Computed values

Within DD-PBE0 on HSE06 geometries, a complex of the N vacancy and a C-on-B substitution (V$_\text{N}$–C$_\text{B}$) in h-boron nitride in P6$_3$/mmc, No. 194 (at the measured lattice, charge -1, spin 1/2, about C1 symmetry, nucleus: B with 2 N at 1.41 to 1.45 Å and 1 C at 1.55 Å, 1.55 Å from the atom with the most spin) (remark: this charge is never the stable one) is found to have an isotropic component of the boron-11 hyperfine interaction of -17.9 MHz, an axial part b of the boron-11 hyperfine tensor (where A∥ = a + 2b) of 3.39 MHz, a ¹¹B nuclear quadrupole coupling eQV_zz/h of 4.02 MHz and a site spin magnetisation (Voronoi-cell integration) of 0.070 electrons.